Calculated properties

## (121)-oriented Cd3RhK surface in Imma
r²SCAN results
remark: perhaps lowered by a distortion
surface energy: 0.6 J/m2

## Ru2B3 in P63/mmc, (20-25) surface
r²SCAN results
surface energy: 2.9 J/m2

## HfZr3C2 in R-3m, (0001) surface
r²SCAN results
surface energy: 2.3 J/m2

## delafossite CuFeO2 in R-3m, (01-12) surface
r²SCAN results
surface energy: 0.7 J/m2

## Sc4ZrO in C2/c, (111) surface
r2SCAN+rVV10 results
surface energy: 1.6 J/m2

## (010)-oriented In3Ba7O2 surface in Cmmm
r²SCAN results
surface energy: 0.4 J/m2

## BiAuTe in C2/m, (101) surface
r2SCAN+rVV10 results
surface energy: 0.3 J/m2

## (211)-oriented beta-Ta surface in P42/mnm
GGA-PBEsol results
surface energy: 2.9 J/m2
lab value: Ta (Im-3m): mean surface energy 2.5 J/m² (solid-vapor, at the melting point)

## (010)-oriented CuSe2 surface in Pnnm
r²SCAN results
surface energy: 0.2 J/m2

## (01-12)-oriented Y4Ba3O9 surface in R32
r2SCAN+rVV10 results
surface energy: 1.1 J/m2

## (01-12)-oriented Co2Fe7 surface in P-3m1
r²SCAN results
surface energy: 2.7 J/m2

## (031)-oriented Ni3Fe13 surface in Amm2
r²SCAN results
surface energy: 2.6 J/m2

## (0001)-oriented L11 PtPd surface
r2SCAN+rVV10 results
surface energy: 2.0 J/m2

## (104)-oriented Co4FeMn3 surface in P4/mmm
r²SCAN results
surface energy: 2.5 J/m2

## (201)-oriented Hf3Sc2N5 surface in C2/m
r²SCAN results
surface energy: 1.9 J/m2

## (10-11)-oriented ZnHf2N surface in P63/mmc
r²SCAN results
surface energy: 1.8 J/m2

## Cd2Ge2AsP3 in C2, (11-1) surface
r2SCAN+rVV10 results
surface energy: 0.8 J/m2

## (114)-oriented Ti7ZrBa8O24 surface in I4mm
r2SCAN+rVV10 results
surface energy: 1.5 J/m2

## Hf24SnSi15 in Imm2, (110) surface
r²SCAN results
surface energy: 2.1 J/m2

## SrPd3Zn2 in P6/mmm, (10-10) surface
r²SCAN results
surface energy: 1.2 J/m2

## SrLaPt in Pnma, (010) surface
r2SCAN+rVV10 results
surface energy: 0.7 J/m2

## Zn8GeSi7Sb16 in I-4, (103) surface
r²SCAN results
remark: may be polar
surface energy: 0.7 J/m2

## (001)-oriented γ-Cu3SbS3 surface
r²SCAN results
surface energy: 0.4 J/m2

## (10-13)-oriented InY3 surface in P63/mmc
r²SCAN results
surface energy: 1.1 J/m2

## Zr6O in P-31m, (2-1-11) surface
r²SCAN results
surface energy: 1.7 J/m2

## (111)-oriented CoYC2 surface in Amm2, spin-unpolarized
r²SCAN results
surface energy: 1.6 J/m2

## (017)-oriented AuPd4 surface in Immm
r²SCAN results
surface energy: 1.5 J/m2

## (101)-oriented Bi4Pb5 surface in C2/m
r2SCAN+rVV10 results
surface energy: 0.5 J/m2

## Lu2NiIn2Sn4 in Cmmm, (041) surface, no spin
GGA-PBEsol results
surface energy: 1.0 J/m2

## (011)-oriented FeTaSi2 surface in Immm
r²SCAN results
surface energy: 2.3 J/m2

## (20-21)-oriented Zr2Pa surface in P6/mmm
r2SCAN+rVV10 results
remark: perhaps lowered by a distortion
surface energy: 1.6 J/m2

## (101)-oriented SnZnCu2TeSe3 surface in P1
r2SCAN+rVV10 results
surface energy: 0.6 J/m2